Q: What does HSE06+D3 give for chlorogermane (GeH3Cl) in No. 36?
A: The a-axis length is 7.226 Å, the cell length b is 5.603 Å, the c lattice constant is 8.400 Å, the density ρ is 2.170 g/cm3, the average distance from each atom to its closest neighbor is 1.651 Å and the d_min(Ge–first shell) is 1.515 Å.

Q: What does DFT (PBEsol) give for intermetallic FeCoGa in No. 107?
A: The a-axis length is 2.840 Å, the c lattice constant is 8.582 Å, the density ρ is 8.853 g/cm3 and the average distance from each atom to its closest neighbor is 2.432 Å.